r2SCAN meta-GGA run on amorphous InGaZnO4, O atom (bonded to 1 In, 2 Ga and 1 Zn at 1.92 to 2.08 Å), defect-free, quenched sample 6 (remark: such values missed their lab check; a learned potential made the glass) finished: quadrupole coupling C_Q of ¹⁷O = 1.11 MHz, field-gradient asymmetry η = 0.53
r2SCAN meta-GGA run on amorphous phase of In-Ga-Zn-O with 4:2:3 cation stoichiometry, O atom (bonded to 2 In and 1 Ga; 3.17 Å from the defect) at an O vacancy (charge +2; the missing O was bonded to 1 In, 1 Ga and 1 Zn; nearest metals Zn at 2.2 Å, In at 2.2 Å, Ga at 2.3 Å, Zn at 3.3 Å and In at 3.4 Å) (remark: such values missed their lab check; a learned potential made the glass) finished: quadrupole coupling C_Q of ¹⁷O = 5.35 MHz, field-gradient asymmetry η = 0.21
LAK on r2SCAN geometries run on amorphous Ga-Zn oxide (Ga:Zn = 5:1), O atom (bonded to 2 Ga and 2 Zn at 1.85 to 2.38 Å), defect-free, quenched sample 2 (remark: such values missed their lab check; a learned potential made the glass) finished: quadrupole coupling C_Q of ¹⁷O = -4.41 MHz
r2SCAN meta-GGA run on amorphous phase of In-Ga-Zn-O with 4:1:1 cation stoichiometry, O atom (bonded to 4 In; 2.92 Å from the defect) at an O vacancy holding one H (charge -1; as H on metal; the missing O was bonded to 1 In and 2 Ga; nearest metals Zn at 1.7 Å, In at 1.8 Å, In at 2.3 Å, In at 2.4 Å and Ga at 3.5 Å) (remark: such values missed their lab check; a learned potential made the glass; metals trap two of the electrons, and in HSE06 such forms are almost never as stable as charge +1) finished: quadrupole coupling C_Q of ¹⁷O = 2.13 MHz, field-gradient asymmetry η = 0.68
r2SCAN meta-GGA run on amorphous Ga2O3, O atom (neighbours Ga at 1.87 Å (which has 4 O), Ga at 1.91 Å (4 O), Ga at 1.93 Å (5 O); 2.3 Å from the defect) at an O vacancy (charge +2; the missing O was bonded to 3 Ga; nearest metals Ga at 2.0 Å, Ga at 2.1 Å, Ga at 2.7 Å, Ga at 3.0 Å and Ga at 3.0 Å) (remark: such values missed their lab check; a learned potential made the glass) finished: quadrupole coupling C_Q of ¹⁷O = 6.57 MHz, field-gradient asymmetry η = 0.19
LAK on r2SCAN geometries run on amorphous phase of In-Ga-Zn-O with 2:3:1 cation stoichiometry, O atom (bonded to 3 Ga at 1.86 to 1.91 Å), quenched sample no. 1, free of defects (remark: such values missed their lab check; a learned potential made the glass) finished: quadrupole coupling C_Q of ¹⁷O = 4.77 MHz
HSE06 on r2SCAN geometries run on amorphous indium gallium oxide with an atomic In:Ga ratio of 3:1, O atom (bonded to 3 In and 1 Ga; 3.72 Å from the defect) at interstitial H (charge -1; as a hydroxyl; nearest metals In at 2.5 Å, In at 2.7 Å, In at 2.7 Å, In at 2.7 Å and In at 2.8 Å) (remark: such values missed their lab check; a learned potential made the glass; it may ionize in a larger cell; metals trap two of the electrons, and in HSE06 such forms are almost never as stable as charge +1) finished: quadrupole coupling C_Q of ¹⁷O = 2.52 MHz
HSE06 on r2SCAN geometries run on amorphous phase of In-Ga-Zn-O with 2:1:1 cation stoichiometry, O atom (bonded to 3 In; 3.33 Å from the defect) at interstitial H (charge -1; as H on metal; nearest metals Ga at 1.5 Å, In at 2.3 Å, In at 2.9 Å, In at 3.1 Å and In at 3.3 Å) (remark: such values missed their lab check; a learned potential made the glass; usually not the lowest form at this charge; includes a lasting rearrangement of the glass) finished: quadrupole coupling C_Q of ¹⁷O = 3.97 MHz
r2SCAN meta-GGA run on In2O3 with an amorphous structure, O atom (bonded to 3 In; 2.71 Å from the defect) at interstitial H (charge -1; as a hydroxyl; nearest metals In at 2.7 Å, In at 2.7 Å, In at 2.8 Å, In at 3.0 Å and In at 3.1 Å) (remark: such values missed their lab check; a learned potential made the glass; it may ionize in a larger cell; metals trap two of the electrons, and in HSE06 such forms are almost never as stable as charge +1) finished: quadrupole coupling C_Q of ¹⁷O = 4.42 MHz, field-gradient asymmetry η = 0.67
LAK on r2SCAN geometries run on amorphous In-Ga-Zn oxide (In:Ga:Zn = 1:1:4), O atom (bonded to 1 In and 3 Zn; 3.53 Å from the defect) at interstitial H (charge -1; as H on metal; nearest metals Zn at 1.7 Å, In at 2.0 Å, Zn at 2.4 Å, Zn at 3.1 Å and Ga at 3.3 Å) (remark: such values missed their lab check; a learned potential made the glass; usually not the lowest form at this charge) finished: quadrupole coupling C_Q of ¹⁷O = 1.65 MHz
HSE06 on r2SCAN geometries run on amorphous indium zinc oxide with an atomic In:Zn ratio of 1:1, O atom (bonded to 1 In and 4 Zn at 1.94 to 2.36 Å), quenched sample no. 3, free of defects (remark: such values missed their lab check; a learned potential made the glass) finished: quadrupole coupling C_Q of ¹⁷O = 3.10 MHz
LAK on r2SCAN geometries run on amorphous indium zinc oxide with an atomic In:Zn ratio of 1:2, O atom (bonded to 4 In; 2.78 Å from the defect) at an O vacancy holding one H (charge +1; as H on metal; the missing O was bonded to 1 In and 3 Zn; nearest metals Zn at 1.6 Å, Zn at 2.3 Å, In at 2.3 Å, Zn at 2.9 Å and Zn at 3.6 Å) (remark: such values missed their lab check; a learned potential made the glass; includes a lasting rearrangement of the glass) finished: quadrupole coupling C_Q of ¹⁷O = 2.00 MHz